Computed values

glassy Si–Mg–O–N (25.9 at.% Si, 15.2 at.% Mg, 43 at.% O and 15.9 at.% N)
functional: r²SCAN with HSE06's shift
remark: a learned potential made the glass
calculated optical band gap Eg from the Tauc plot: 5.41 eV
refractive index at 633 nm: 1.713

glassy GeTeSe (atomic ratio Ge:Te:Se = 27:23:50)
functional: r²SCAN with HSE06's shift
remark: a learned potential made the glass; this method failed a lab check: Tauc gap, between like materials
calculated optical band gap Eg from the Tauc plot: 1.17 eV

glassy La18.5Hf14.8Pb1.9Te1.9O63
functional: r²SCAN with HSE06's shift
remark: a learned potential made the glass
calculated optical band gap Eg from the Tauc plot: 4.35 eV
refractive index at 633 nm: 2.084

glassy Zr17.3Bi9.8Nb6.8O66.2
functional: r²SCAN with HSE06's shift
remark: a learned potential made the glass
calculated optical band gap Eg from the Tauc plot: 3.93 eV
refractive index at 633 nm: 2.275

amorphous Si61Mg39 oxynitride with 30% N
functional: r²SCAN with HSE06's shift
remark: a learned potential made the glass
calculated optical band gap Eg from the Tauc plot: 5.17 eV
refractive index at 633 nm: 1.713

amorphous Ti50Zr35Ta15 oxide
functional: r²SCAN with HSE06's shift
remark: a learned potential made the glass
calculated optical band gap Eg from the Tauc plot: 4.19 eV
refractive index at 633 nm: 2.312

amorphous B52Si48 oxynitride with 25% N
functional: r²SCAN with HSE06's shift
remark: a learned potential made the glass
calculated optical band gap Eg from the Tauc plot: 5.04 eV
refractive index at 633 nm: 1.595

glassy Hf–Ba–O–N (34.4 at.% Hf, 4.7 at.% Ba, 36 at.% O and 25 at.% N)
functional: r²SCAN with HSE06's shift
remark: a learned potential made the glass
calculated optical band gap Eg from the Tauc plot: 3.33 eV
refractive index at 633 nm: 2.354

glassy Zn12.6Si10.8W7.2Ga5.4O64
functional: r²SCAN with HSE06's shift
remark: a learned potential made the glass
calculated optical band gap Eg from the Tauc plot: 4.31 eV
refractive index at 633 nm: 1.756

glassy Si18.2Ba9.1Zr9.1O63.6
functional: r²SCAN with HSE06's shift
remark: a learned potential made the glass
calculated optical band gap Eg from the Tauc plot: 5.71 eV
refractive index at 633 nm: 1.718

glassy Zr16.9Ti13.6Bi3.4O66.1
functional: r²SCAN with HSE06's shift
remark: a learned potential made the glass
calculated optical band gap Eg from the Tauc plot: 4.19 eV
refractive index at 633 nm: 2.292

glassy Si–O–N (42.2 at.% Si, 4.6 at.% O and 53.2 at.% N)
functional: r²SCAN with HSE06's shift
remark: a learned potential made the glass
calculated optical band gap Eg from the Tauc plot: 4.69 eV
refractive index at 633 nm: 2.020

amorphous Zn31Si29In20W20 oxide
functional: r²SCAN with HSE06's shift
remark: a learned potential made the glass
calculated optical band gap Eg from the Tauc plot: 4.29 eV
refractive index at 633 nm: 1.795

amorphous Al54K30B8Si8 oxide
functional: r²SCAN with HSE06's shift
remark: a learned potential made the glass
calculated optical band gap Eg from the Tauc plot: 5.16 eV
refractive index at 633 nm: 1.526

glassy GeSiSbS (atomic ratio Ge:Si:Sb:S = 50:6:14:30)
functional: r²SCAN with HSE06's shift
remark: a learned potential made the glass; this method failed a lab check: Tauc gap, between like materials
calculated optical band gap Eg from the Tauc plot: 0.577 eV

glassy Zn26.5Ge10.2W4.1O59.2
functional: r²SCAN with HSE06's shift
remark: a learned potential made the glass
calculated optical band gap Eg from the Tauc plot: 3.54 eV
refractive index at 633 nm: 1.905

amorphous Si50Bi39Hf11 oxide
functional: r²SCAN with HSE06's shift
remark: a learned potential made the glass
calculated optical band gap Eg from the Tauc plot: 4.36 eV
refractive index at 633 nm: 1.929

amorphous Hf61Nb39 oxide
functional: r²SCAN with HSE06's shift
remark: a learned potential made the glass
calculated optical band gap Eg from the Tauc plot: 4.21 eV
refractive index at 633 nm: 2.143

amorphous Bi50Ta50 oxide
functional: r²SCAN with HSE06's shift
remark: a learned potential made the glass
calculated optical band gap Eg from the Tauc plot: 4.03 eV

glassy Pb3.4Te31O65.5
functional: r²SCAN with HSE06's shift
remark: a learned potential made the glass
calculated optical band gap Eg from the Tauc plot: 3.56 eV
refractive index at 633 nm: 2.217

glassy Si–O–N (35 at.% Si, 55.3 at.% O and 9.8 at.% N)
functional: r²SCAN with HSE06's shift
remark: a learned potential made the glass
calculated optical band gap Eg from the Tauc plot: 6.74 eV
refractive index at 633 nm: 1.565

glassy GeTeS (atomic ratio Ge:Te:S = 28:32:40)
functional: r²SCAN with HSE06's shift
remark: a learned potential made the glass; this method failed a lab check: Tauc gap, between like materials
calculated optical band gap Eg from the Tauc plot: 0.977 eV

glassy Ta11.6Nb9.1Zr6.7Y3O69.6
functional: r²SCAN with HSE06's shift
remark: a learned potential made the glass
calculated optical band gap Eg from the Tauc plot: 4.40 eV
refractive index at 633 nm: 2.128

glassy Ti28.2Bi6.2O65.6
functional: r²SCAN with HSE06's shift
remark: a learned potential made the glass
calculated optical band gap Eg from the Tauc plot: 3.83 eV
refractive index at 633 nm: 2.433